cubic Pd1 Zn7 (Fm-3m), point defect In_Zn (next to 12 Zn), site fraction 1/28 by r2SCAN (remark: doubtful) → substitutional energy 0.9 eV